| compound | symmetry | case | method | mean outward shift of the defect site's first shell of neighbours [Å] | largest shift of a host atom [Å] |
|---|---|---|---|---|---|
| Zn₈STe₇ | R3m, no. 160 | neutral V_Zn center (site 5 of 8), 48 atoms per supercell | DFT (r2SCAN) | -0.162 | 0.167 |